Calculated properties

With GGA-PBEsol, we obtain for hexagonal Lu2O2Se (space group P6_3/mmc) a stiffness matrix element C13 of 78.27 GPa, a stiffness matrix element C33 of 227.1 GPa, a stiffness matrix element C44 of 78.68 GPa, a Voigt-Reuss-Hill Poisson ratio ν_VRH of 0.273, a polycrystalline longitudinal elastic wave velocity vl of 4.768 km s⁻¹ and a transverse elastic wave velocity in the polycrystal of 2.664 km s⁻¹.

Calculations on rhombohedral Al3Sc4N7 (space group R3m) with GGA-PBEsol yield a stiffness matrix element C13 of 93.94 GPa, a stiffness matrix element C33 of 507.6 GPa, a stiffness matrix element C44 of 152.7 GPa and a Voigt-Reuss-Hill Poisson ratio ν_VRH of 0.213.

Calculations on tetragonal NiFeCaAs2 (space group I-4m2) with GGA-PBEsol (remark: not the ground state) yield a stiffness matrix element C13 of 64.34 GPa, a stiffness matrix element C33 of 116.1 GPa, a stiffness matrix element C44 of 56.08 GPa, a maximum spin magnetic moment on a single atom of 1.432 μ_B, a Voigt-Reuss-Hill Poisson ratio ν_VRH of 0.263 and a polycrystalline longitudinal elastic wave velocity vl of 5.017 km s⁻¹.

With GGA-PBEsol, we obtain for tetragonal CuRuSr2O6 (space group I4/m) a stiffness matrix element C13 of 108.4 GPa, a stiffness matrix element C33 of 149.7 GPa, a stiffness matrix element C44 of 40.71 GPa, a maximum spin magnetic moment on a single atom of 0.995 μ_B, a Voigt-Reuss-Hill Poisson ratio ν_VRH of 0.330 and a polycrystalline longitudinal elastic wave velocity vl of 5.796 km s⁻¹.

With r²SCAN, we obtain for tetragonal Pt2YMg (space group P4/mmm) (remark: doubtful: it relaxed to a cell whose proportions differ from the given one's by over 8%) a stiffness matrix element C13 of 113.6 GPa, a stiffness matrix element C33 of 165.7 GPa, a stiffness matrix element C44 of 46.96 GPa, a Voigt-Reuss-Hill Poisson ratio ν_VRH of 0.367, a polycrystalline longitudinal elastic wave velocity vl of 3.900 km s⁻¹ and a transverse elastic wave velocity in the polycrystal of 1.787 km s⁻¹.

Calculations on trigonal Sn2TeS6 (space group P-31m) with rVV10 yield a stiffness matrix element C13 of 16.22 GPa, a stiffness matrix element C33 of 31.15 GPa, a stiffness matrix element C44 of 9.63 GPa and a Voigt-Reuss-Hill Poisson ratio ν_VRH of 0.276.

With r²SCAN, we obtain for rhombohedral Cu3VZr2 (space group R-3m) a stiffness matrix element C13 of 71.15 GPa, a stiffness matrix element C33 of 210.1 GPa, a stiffness matrix element C44 of 53.10 GPa, a maximum spin magnetic moment on a single atom of 2.027 μ_B, a Voigt-Reuss-Hill Poisson ratio ν_VRH of 0.330 and a polycrystalline longitudinal elastic wave velocity vl of 4.824 km s⁻¹.

Calculations on trigonal Ga3Fe2 (space group P-3m1) with GGA-PBEsol yield a stiffness matrix element C13 of 41.89 GPa, a stiffness matrix element C33 of 312.2 GPa, a stiffness matrix element C44 of 54.45 GPa, a maximum spin magnetic moment on a single atom of 1.957 μ_B, a Voigt-Reuss-Hill Poisson ratio ν_VRH of 0.284 and a polycrystalline longitudinal elastic wave velocity vl of 5.223 km s⁻¹.

Calculations on PoGa2Se4 (space group I4/m) with GGA-PBEsol yield a stiffness matrix element C13 of 10.95 GPa, a stiffness matrix element C33 of 80.93 GPa, a stiffness matrix element C44 of 17.55 GPa, a Voigt-Reuss-Hill Poisson ratio ν_VRH of 0.151, a polycrystalline longitudinal elastic wave velocity vl of 2.852 km s⁻¹ and a transverse elastic wave velocity in the polycrystal of 1.829 km s⁻¹.

With DFT-LDA, we obtain for TaPt2 (space group I4/mmm) a stiffness matrix element C13 of 201.6 GPa, a stiffness matrix element C33 of 528.4 GPa, a stiffness matrix element C44 of 106.0 GPa and a Voigt-Reuss-Hill Poisson ratio ν_VRH of 0.381.

With rVV10, we obtain for SiBi4Te7 (space group P-3m1) a stiffness matrix element C13 of 24.25 GPa, a stiffness matrix element C33 of 46.26 GPa, a stiffness matrix element C44 of 27.76 GPa and a Voigt-Reuss-Hill Poisson ratio ν_VRH of 0.244.

Calculations on tetragonal PdIrNb2 (space group P4/mmm) with GGA-PBEsol yield a stiffness matrix element C13 of 167.9 GPa, a stiffness matrix element C33 of 396.3 GPa, a stiffness matrix element C44 of 132.1 GPa, a Voigt-Reuss-Hill Poisson ratio ν_VRH of 0.312, a polycrystalline longitudinal elastic wave velocity vl of 5.430 km s⁻¹ and a transverse elastic wave velocity in the polycrystal of 2.837 km s⁻¹.